Task: estimate the DFT-LDA result for the (001) face of MnP-type PdSi (12.1 Å film).
Answer: density of states within about 0.2 eV of the Fermi level 0.427 states/eV per atom

Q: What does PET-OMat-S+D3(BJ) (machine-learned potential) give for monoclinic BiSbTe3 [P2/m]?
A: The elastic Debye temperature is 156.9 K.